Computed values

With DFT-r2SCAN, we obtain for orthorhombic Cs6GaO3 [Immm] (wavelength: 555, thickness: 200) an absolute reflectance anisotropy between polarizations at 555 nm of 2 points.

With DFT-r2SCAN, we obtain for CaHfZrN3 [P3m1] an absolute reflectance anisotropy between polarizations at 555 nm of 11 points.